Calculated properties

crystal	system	theory	length of the shortest bond between Sc and a carboxyl O of the ligand [angstrom]	longest Sc–O coordination bond length to a carboxyl donor atom [angstrom]	d(Sc–OH, ligand alcohol) [angstrom]	r(Sc-OH) [angstrom]	length of the shortest Sc–OH₂ bond [angstrom]	length of the longest scandium–water bond [angstrom]
[Sc(C$_6$H$_5$O$_7$)(OH)(H$_2$O)$_3$]⁻(aq)	distorted capped trigonal prismatic, singlet, ligand bound by 1 alcohol OH and 2 carboxyl O, protonated at coordinated alcohol O; ligand, in any protonation state: citrate	B3LYP-D4/C-PCM with no outer waters	2.144	2.150	2.231	1.968	2.252	2.354